Calculated properties

We ran PBEsol+DMFT on WTiV2S8 (Pmm2) and found that its theoretical energy band gap is 0.0 eV. When MgZnTe2 (Pmn21) is calculated with DFT (PBEsol), the Γ-point frequency of the computational cell's topmost phonon branch is 266.5 1/cm. When VWS2Se2 (Cm) (on the lattice of MoWS2Se2) is calculated with HSE06 hybrid DFT, the theoretical energy band gap is 0.0 eV. We ran r2SCAN+rVV10 on Sb2BiPTe2Se4 (Cm) (remark: doubtful) and found that its harmonic average of the effective mass of holes over crystal directions is 0.351 mₑ. We ran DFT (PBEsol) on YZrB4 (Immm) and found that its theoretical energy band gap is 0.0 eV. When Sc2AlN3 (I4/mmm) is calculated with GAM, the mean atomic volume is 11 Å^3/atom. We ran r2SCAN+SOC on TiCs2F6 (P-3m1) (in the Cs2HfF6 lattice) and found that its theoretical smallest direct gap is 5.513 eV. We ran HSE06 hybrid DFT on MgSnZn2Te4 (I-4) (on the lattice of CdSnZn2Te4) and found that its theoretical energy band gap is 1.3 eV.